Calculated properties

crystal & space group & method & result \\
\hline
CuFeO$_6$Pr$_2$ & No. 14 & Boltzmann equation in r2SCAN+U & proportion of κ$_{lat}$ due to intermode phonon tunnelling at room temperature (Boltzmann transport, r²SCAN+U) 9.86 %; mean fractional phonon linewidth ⟨Γ/ω⟩ at room temperature from r²SCAN+U 2.5 % \\
wolframite-type magnesium tungsten oxide & No. 13 & Boltzmann equation in r2SCAN+U & proportion of κ$_{lat}$ due to intermode phonon tunnelling at room temperature (Boltzmann transport, r²SCAN+U) 4.00 %; κ$_{lat}$ anisotropy ratio (max/min) at room temperature from BTE calculations using r2SCAN with a Hubbard U correction 1.90; smallest principal value of the lattice thermal conductivity tensor at room temperature from the Boltzmann transport equation with r²SCAN+U 5.56 W/m-K; r2SCAN+U BTE mode-averaged phonon linewidth normalized by frequency at room temperature 1.60 %; r2SCAN+U direction-averaged lattice thermal conductivity κ$_L$ at room temperature 7.70 W/m-K \\
Cu$_2$O$_3$Sr & No. 65 & Boltzmann equation in r2SCAN+U & proportion of κ$_{lat}$ due to intermode phonon tunnelling at room temperature (Boltzmann transport, r²SCAN+U) 3.57 %; r2SCAN+U BTE mode-averaged phonon linewidth normalized by frequency at room temperature 2.31 % \\
Zn2Ni3O8 & C2/m & Boltzmann equation in r2SCAN+U & proportion of κ$_{lat}$ due to intermode phonon tunnelling at room temperature (Boltzmann transport, r²SCAN+U) 1.75 %; κ$_{lat}$ anisotropy ratio (max/min) at room temperature from BTE calculations using r2SCAN with a Hubbard U correction 1.75; smallest principal value of the lattice thermal conductivity tensor at room temperature from the Boltzmann transport equation with r²SCAN+U 12.72 W/m-K; r2SCAN+U BTE mode-averaged phonon linewidth normalized by frequency at room temperature 1.10 %; average lattice thermal conductivity at room temperature from the Boltzmann transport equation with r2SCAN+U 17.47 W/m-K \\
weberite-type Ba$_2$O$_7$U$_2$ & - & Boltzmann equation in r2SCAN+U & proportion of κ$_{lat}$ due to intermode phonon tunnelling at room temperature (Boltzmann transport, r²SCAN+U) 30.69 %; mean fractional phonon linewidth ⟨Γ/ω⟩ at room temperature from r²SCAN+U 5.0 % \\
Ba4Cu2Sc2O9 & Fmmm & Boltzmann equation in r2SCAN+U & proportion of κ$_{lat}$ due to intermode phonon tunnelling at room temperature (Boltzmann transport, r²SCAN+U) 14.40 %; r2SCAN+U BTE mode-averaged phonon linewidth normalized by frequency at room temperature 3.79 % \\
Cd2Pt3O8 & C2/m & Boltzmann equation in r2SCAN+U & proportion of κ$_{lat}$ due to intermode phonon tunnelling at room temperature (Boltzmann transport, r²SCAN+U) 1.21 %; κ$_{lat}$ anisotropy ratio (max/min) at room temperature from BTE calculations using r2SCAN with a Hubbard U correction 2.23; smallest principal value of the lattice thermal conductivity tensor at room temperature from the Boltzmann transport equation with r²SCAN+U 7.87 W/m-K; mean fractional phonon linewidth ⟨Γ/ω⟩ at room temperature from r²SCAN+U 0.9 %; r2SCAN+U direction-averaged lattice thermal conductivity κ$_L$ at room temperature 14.19 W/m-K \\
pyr-iron trifluoride & - & Boltzmann equation in r2SCAN+U & proportion of κ$_{lat}$ due to intermode phonon tunnelling at room temperature (Boltzmann transport, r²SCAN+U) 12.21 %; mean fractional phonon linewidth ⟨Γ/ω⟩ at room temperature from r²SCAN+U 2.7 % \\